amorphous Si0.609B0.391:H (13 at.% H, density 2.191 g/cm³) by r²SCAN+rVV10 (remark: a learned potential made the glass) → P 0.1 GPa
amorphous C:H (22 at.% H, density 2.661 g/cm³) by r²SCAN+rVV10 (remark: a learned potential made the glass; the glass is under strong stress) → P 13.7 GPa
amorphous Si0.47C0.53:H (34 at.% H, density 2.326 g/cm³) by r²SCAN+rVV10 (remark: a learned potential made the glass) → P 0.7 GPa
amorphous Si0.224C0.645N0.132:H (24 at.% H, density 1.893 g/cm³) by r²SCAN+rVV10 (remark: a learned potential made the glass) → P -1.2 GPa
amorphous Si0.221B0.147C0.632:H (32 at.% H, density 2.327 g/cm³) by r²SCAN+rVV10 (remark: a learned potential made the glass) → P 7.2 GPa
amorphous Si38H29C21N12 at 2.510 g/cm³ by r²SCAN+rVV10 (remark: a learned potential made the glass) → P 0.3 GPa
amorphous SiB0.355C0.161N0.097 (density 2.080 g/cm³) by r²SCAN+rVV10 (remark: a learned potential made the glass) → P -4.3 GPa
amorphous Si9O (density 2.385 g/cm³) by r²SCAN+rVV10 (remark: a learned potential made the glass) → P 1.6 GPa